At the HSE06 level, the (010) surface of GaAl3N2P2 [Cm] (5.2 Å film) shows a VBM depth below vacuum of 5.83 eV.
At the LDA level, the (0 1 0) facet of Ag2S3 [Fdd2] (slab thickness = 12.3 Å) shows a VBM depth below vacuum of 5.53 eV.
According to SCAN+rVV10, the (1 0 0) facet of Cu2BeBr4 [I-42m] (slab thickness = 5.6 Å) has a VBM depth below vacuum of 5.75 eV.
According to PBEsol, the (1 0 0) facet of PbCs2Cl2Br2 [I4/mmm] (slab thickness = 8.4 Å) has a VBM depth below vacuum of 5.30 eV.
According to OFR2, the (0 1 0) facet of PbGe2F6 [C2/m] (slab thickness = 13.9 Å) has a VBM depth below vacuum of 5.81 eV.
According to r²SCAN, the (1 1 0) facet of PdKCsH2 [I4mm] (slab thickness = 6.0 Å) has a VBM depth below vacuum of 2.82 eV.
According to PBEsol, the (1 1 0) facet of SrCO3 (strontium carbonate) [Ama2] (slab thickness = 8.0 Å) has a VBM depth below vacuum of 5.43 eV.
At the HISS level, the (1 1 0) facet of MgCN2 (magnesium cyanamide) [I-42d] (slab thickness = 15.8 Å) (remark: doubtful: the cells may differ in a second way, such as a distortion that only some of them made, so their differences needn't come from the stated change) shows a VBM depth below vacuum of 7.67 eV.
According to PBEsol, the (0 1 0) facet of Ga3InPSb3 [P1] (slab thickness = 10.7 Å) has a VBM depth below vacuum of 4.66 eV.
According to TPSS, the (010) surface of KCl2 [C2/m] (4.3 Å film) has a VBM depth below vacuum of 6.37 eV.
According to HSE06, the (10-10) facet of Nb2LiNaSe4 [P-3m1] (slab thickness = 6.1 Å) has a VBM depth below vacuum of 4.81 eV.
At the HSE06 level, the (11-20) facet of ordered MgSe0.25Te0.75 [R3m] (slab thickness = 6.7 Å) shows a VBM depth below vacuum of 6.21 eV.
According to r2SCAN+D3(BJ)+SOC, a sheet of SnZrHfS6 [R3] (3 monolayers) has a VBM depth below vacuum of 6.86 eV.
At the PBEsol level, the (11-20) facet of MnTlAsI6 [P312] (slab thickness = 14.6 Å) shows a VBM depth below vacuum of 5.48 eV.
At the HISS level, a sheet of BSe [Fmm2] (3 layers) shows a VBM depth below vacuum of 6.23 eV.
At the TM level, the (1 0 0) facet of Hg2MgTe3 [Cmc21] (slab thickness = 13.7 Å) shows a VBM depth below vacuum of 5.36 eV.
At the PBEsol level, the (100) surface of Cs2GeF2Cl4 [I4/mmm] (14.0 Å film) shows a VBM depth below vacuum of 6.73 eV.
At the sX-LDA level, the (100) surface of Ba2Sr2P2O [I4/mmm] (4.8 Å film) shows a VBM depth below vacuum of 2.52 eV.
At the PBEsol level, the (0 1 0) facet of SnSr2O2S2 [C2/m] (slab thickness = 5.7 Å) shows a VBM depth below vacuum of 3.90 eV.
According to HISS, the (1 1 0) facet of Bi3NaO4Br2 [Amm2] (slab thickness = 3.9 Å) has a VBM depth below vacuum of 6.73 eV.
At the HSEsol level, the (1 0 0) facet of Al4GaAsSb4 [Imm2] (slab thickness = 8.6 Å) shows a VBM depth below vacuum of 5.36 eV.
At the r2SCAN+D3(BJ) level, the (1 1 0) facet of NaBH3 [P-1] (slab thickness = 11.2 Å) shows a VBM depth below vacuum of 5.25 eV.
At the HSE12s+SOC level, the (11-20) facet of Ga3InN2As2 [R3m] (slab thickness = 7.2 Å) shows a VBM depth below vacuum of 5.21 eV.
At the TASK level, the (11-20) surface of CaAlSiH [P3m1] (4.1 Å film) shows a VBM depth below vacuum of 3.86 eV.